formula  space group  system  method  gold quadrupole splitting Δ [mm/s]  EFG V_zz (Au) [×10²¹ V/m²]  EFG asymmetry parameter η at the Au site
LaAgAu  Immm  197Au Mössbauer spectrum  DFT-r2SCAN  3.32  31.3  0.09
AuPdMo  I4mm  197Au Mössbauer spectrum  DFT-r2SCAN  -0.04  -0.36  0.00
InAuMg6  P-6m2  197Au Mössbauer spectrum  DFT-r2SCAN  -0.44  -4.13  0.00
SrAu4Sn12  Im-3  197Au Mössbauer spectrum  DFT-r2SCAN  0.84  7.93  0.00